r2SCAN gives cubic perovskite CsSrF3 a ρ of 4.26 g/cm³, an energy relative to the most stable decomposition products of 18 meV/atom and a cohesive energy of 4.69 eV per atom.

r²SCAN+D4 gives AuCN (R3m) a ρ of 6.69 g/cm³. When AuCN (P6mm) is measured, the density is 7.12 g/cm³ (298 K).

r2SCAN predicts that CaGaGe (P6_3/mmc) has a ρ of 4.56 g/cm³, an energy relative to the most stable decomposition products of -22 meV/atom, a cohesive energy of 3.55 eV per atom and a total density of states (TDOS) at EF of 0.23 per eV per atom.

r²SCAN+rVV10 predicts that GaTeCl (Pnnm) has a ρ of 4.49 g/cm³, an energy relative to the most stable decomposition products of -54 meV/atom and a cohesive energy of 3.16 eV per atom. In the lab, GaTeCl (phase not stated) shows a density of 4.17 g/cm³.

r2SCAN gives ZrNb5 (P4/mmm) a ρ of 8.15 g/cm³, an energy relative to the most stable decomposition products of 44 meV/atom, a cohesive energy of 6.26 eV per atom and a total density of states (TDOS) at EF of 1.51 per eV per atom.

r2SCAN gives SrTa2S4 (Pmm2) a ρ of 6.52 g/cm³.

r2SCAN predicts that Sr2YbPt2 (P-3m1) has a ρ of 8.89 g/cm³, a cohesive energy of 4.24 eV per atom and a total density of states (TDOS) at EF of 0.518 per eV per atom.

PBEsol gives SrPa2Pt3P3 (P-6m2) a ρ of 11.65 g/cm³ and a total density of states (TDOS) at EF of 0.72 per eV per atom.

r²SCAN+rVV10 predicts that Cs2BeH4 (C2/m) has a ρ of 3.45 g/cm³, an energy relative to the most stable decomposition products of 59 meV/atom and a cohesive energy of 2.46 eV per atom.

r²SCAN+rVV10 gives NaSc4Se5 (R-3m) a ρ of 4.71 g/cm³, an energy relative to the most stable decomposition products of 15 meV/atom, a cohesive energy of 4.99 eV per atom and a total density of states (TDOS) at EF of 0.44 per eV per atom.

r2SCAN gives CaNi2Si2 (I4/mmm) a ρ of 4.69 g/cm³, a cohesive energy of 4.80 eV per atom and a total density of states (TDOS) at EF of 0.54 per eV per atom.

r2SCAN gives TbB2C2 (P4/mbm) a ρ of 6.62 g/cm³, an energy relative to the most stable decomposition products of -53 meV/atom and a total density of states (TDOS) at EF of 0.18 per eV per atom.